First-principles data

Crystal, Space group, Functional, Elastic constant C44 [GPa], Elastic constant C55 [GPa], Elastic constant C66 [GPa], Elastic constant C14 [GPa], Elastic constant C15 [GPa], Elastic constant C16 [GPa]
C14H12O8S4, #2, r2SCAN+rVV10, 6.2, 10.4, 13.6, -2.6, -3.2, 12.5